Simulation summary

- LiTiCoSn (F-43m): GGA-PBEsol static relative permittivity 39
- Sn3Si2GeN8 (#8), pressurized to 5 GPa: HSE calculated lowest direct band-gap energy E_dir 2.545 eV, hole effective mass (harmonic mean over directions) 0.695 m₀
- Hf3ZrC2 (R-3m): vdW-DF DOS near EF (about ±0.4 eV) 0.548 states/eV per atom
- MoTi4N5 (#139), in the HfTi4N5 lattice: TM calculated band-gap energy 0.0 eV
- Ta4TiVFe2 (#123): GGA-PBEsol DOS near EF (about ±0.2 eV) 0.738 states/eV per atom
- InSCl (#160): LDA volume 26 A^3/atom
- CGe14Si (P3m1): PET-OMat-S (machine-learned potential) lowest optical phonon frequency at Γ (imaginary shown as negative) 31.91 1/cm
- ScInGaTiO6 (R3): PBEsol+SOC net spin moment 0.1 μ_B/atom
- ordered In0.2Ga0.8Sb (#8): LDA (remark: doubtful: it includes the strain energy of another functional's geometry) ΔEf -0.1 eV per atom
- LaCoZn3 (Pm-3m), at 10 GPa: r²SCAN net spin moment 0.1 μ_B/atom
- FeCo2Pb (Fm-3m): SevenNet-0 (machine-learned potential) ΔEf 0.3 eV per atom
- Ba3Tb2O5Cl2 (I4/mmm), +1.2% biaxial strain in the (110) plane: GGA-PBEsol strain along the (110) plane normal -0.675 %
- MoPt3Si5 (#156): GGA-PBEsol elastic modulus C33 252.1 GPa, elastic modulus C44 31.66 GPa, Poisson's ratio νH in the Hill approximation 0.415, aggregate compressional wave velocity VP 4.803 km s⁻¹, transverse sound velocity vt of the polycrystalline aggregate 1.826 km s⁻¹, Debye temperature ΘD from the average sound velocity 244.1 K
- Y4Ti3O12 (#148): MACE-MPA-0 (machine-learned potential) ΔEf -3.5 eV per atom
- LaLu2TaO7 (#63), +1.5% biaxial strain parallel to (001), zero out-of-plane strain: r²SCAN0 photon energy at which the absorption coefficient reaches 10 μm⁻¹ 6.902 eV, R at 589 nm 10.50 %, n(589 nm) 1.959, k at 589 nm 0.000, n(193 nm) 2.429, k at 193 nm 0.004
- Cd3Mg2SSe4 (R3m): GGA-PBEsol hole effective mass (harmonic mean over directions) 0.322 m₀
- CsZn4P2As (#123): LDA polycrystalline shear modulus in the Voigt-Reuss-Hill approximation 32.12 GPa, Hill-averaged Young's modulus 79.41 GPa, elastic modulus C11 117.6 GPa, elastic modulus C12 21.34 GPa, elastic modulus C13 28.83 GPa
- CsLi2I3 (#115): GGA-PBEsol volume 36 A^3/atom
- InSe, 2D sheet: r²SCAN conduction band minimum below the vacuum level 4.3 eV
- TlAgMnSnI6 (#146): LDA ΔEf -0.6 eV per atom
- C6H6GaIO2 (#2): r²SCAN+D3(BJ) calculated lowest direct band-gap energy E_dir 3.429 eV
- KGaTe2 (I-42d), on the lattice of AgGaTe2: r²SCAN mean NN distance 2.609 angstrom, average K-site bond length (4 nearest neighbors) 2.982 angstrom
- LiLaO2 (#129): GGA-PBEsol density 5.196 g/cm³, mean NN distance 2.157 angstrom, cell length a 3.515 angstrom, cell length c 9.203 angstrom, mean radius of the first coordination shell around the lanthanum site 2.126 angstrom
- CaMgCo4 (#216), uniaxial strain ε = -0.75% along [001]: r²SCAN+rVV10 DOS near EF (about ±0.2 eV) 0.768 states/eV per atom, spin polarization near EF -71.98 %, maximum local spin moment 1.707 μ_B